Calculated properties

Calculations on CHC(O)CHC(C)O adsorbed on the Rh(211) surface with rev-vdW-DF2 yield a nearest surface Rh distance from adsorbate C of 1.98 Å, a nearest surface Rh distance from adsorbate O of 2.08 Å, a d_max(C-C) within the adsorbate of 1.49 Å, a longest C-O bond length in the adsorbate of 1.31 Å and a C–H bond length in the adsorbate of 1.10 Å.

Calculations on cyclo[CCCHCHCH] adsorbed on Al/Rh-terminated RhAl(110) with rev-vdW-DF2 yield a nearest surface Rh distance from adsorbate C of 2.12 Å, a nearest surface Al distance from adsorbate C of 2.15 Å, a d_max(C-C) within the adsorbate of 1.52 Å and a C–H bond length in the adsorbate of 1.09 Å.